BCl3 adsorbed on θ-TaN(0001), with a full layer of NH in the places of the next N, coverage 1.12 per nm², intact | vdW-DF2 (remark: an idealized termination; a bond of the surface opens) | shortest bond from adsorbate B to surface N 1.51 Å
BH3 adsorbed on β-Si3N4(0001) with 6.0 NH2 and 6.0 NH per nm², coverage 0.67 per nm², intact | r²SCAN+rVV10 | shortest bond from adsorbate B to surface N 1.63 Å | largest change in B-H bond length on adsorption 0.028 Å